Formula  Space group  System  Theory  Remark  Result
titanium platinum germanide Ti$_2$Pt$_9$Ge  P4/mmm  neutral titanium-on-platinum antisite defect (site 2 of 4), 24-atom cell  DFT-r2SCAN  -  average nearest-neighbor outward relaxation at the defect site -0.001 angstrom; largest host-atom relaxation distance 0.081 angstrom
Hg$_4$BeSe$_3$TeS  C2  -  OFR2  doubtful: it includes the strain energy of another functional's geometry  energy of mixing ΔE$_{mix}$ (reference states: BeHg$_4$Se$_3$Te$_2$ and BeHg$_4$Se$_3$S$_2$, both in space group Imm2) -1.028 meV/atom
HZO  I4$_1$/amd  neutral zirconium-on-hafnium antisite defect, 24-atom cell, from the pure elements  WC  doubtful: it includes the strain energy of another functional's geometry  defect formation enthalpy ΔH$_f$ 0.2 eV
Ta-Nb-Ni compound Ta$_5$Nb$_2$Ni$_6$  -  slab cut parallel to the (10-11) plane, about 8 Å thick (on the ordered crystal's own axes)  DFT-r2SCAN  -  workfunction 4.3 eV
LiMgN  F-43m  (110) surface, 5.3 Å film  DFT-r2SCAN  -  surface energy γ 1.5 J/m²
calcium aluminum phosphide Ca$_3$Al$_2$P$_4$  C2/c  -  DD-RSH-CAM  -  calculated widest gap in the density of states around E$_F$ 2.079 eV; calculated energy separation between the highest filled and lowest empty states 2.079 eV
Sn$_5$Ge$_8$Si  Imm2  phosphorus on the germanium site (site 6 of 8), 1 in 16  DFT-PBEsol  -  electronic density of states near the Fermi level (within about 0.4 eV) 0.155 states/eV per atom
Co-Pt-Cu compound Co$_2$Pt$_3$Cu  P4/mmm  (101)-oriented surface, 10.4 Å film  DFT-HSE06  -  workfunction 4.6 eV